r²SCAN predicts that Ni₅InAl₄ in P4/mmm has a computed energy gap of 0.00 eV.